Computed values

We ran r2SCAN+U on CsMgUBr₆ [P-31c, no. 163] and found that its formation energy is -1.83 eV per atom.
When NaFeTi3O8 [Cm] is calculated with r2SCAN+U, the formation energy is -2.86 eV per atom.
When La₁₀In₃As₃ [P-62m, no. 189] is calculated with r2SCAN, the formation energy is -0.86 eV per atom.
We ran r2SCAN on Hf₄CuP [P4/mcc, no. 124] and found that its formation energy is -0.57 eV per atom.